Computed values

Compound; Space group; System; Method; Remark; Result
Ge2Bi2Te5; Cm; -; r2SCAN; doubtful: the gap is so narrow that the bands may be inverted; CBM effective mass 0.10 m0
BaSrHf2O6; P4/mmm; P4/mmm order with 67% unlike pairs; PET-OMat-S+D3(BJ) (machine-learned potential); -; mean atomic volume 14.3 A^3/atom